{"compound": "Sc6PtTe2", "space_group": "P-62m", "method": "HISS+SOC", "calculated bandgap [eV]": 0.00}
{"compound": "BePbHgSe3", "space_group": "Cm", "system": "at the lattice parameters of BeCdHgSe3", "method": "HSE06 hybrid DFT", "calculated bandgap [eV]": 1.46}
{"compound": "CuBr2", "space_group": "I-42d", "method": "GAM", "calculated bandgap [eV]": 0.00}
{"compound": "V2W2Mo3", "space_group": "C2/m", "method": "HSE06 hybrid DFT", "calculated bandgap [eV]": 0.00}